Calculated properties

We ran hybrid DFT (HSE06) on LaScAl2O6 (space group Imm2) and found that its calculated smallest direct gap is 5.501 eV.